- La2TiPd3Ge4 (lanthanum titanium palladium germanide) in P-4m2: r²SCAN interband contribution to ε2 at 3 eV 10, interband contribution to ε2 at 5 eV 8.8
- PtAg3Au4 intermetallic in I4/mmm: r²SCAN interband contribution to ε2 at 3 eV 8.4, interband contribution to ε2 at 5 eV 5.0
- BaMn3Ge2 (barium manganese germanide) in P63/mmc: r²SCAN interband contribution to ε2 at 3 eV 9.3, interband contribution to ε2 at 5 eV 8.5
- AgAl2 in P3m1: r²SCAN interband contribution to ε2 at 3 eV 12, interband contribution to ε2 at 5 eV 2.8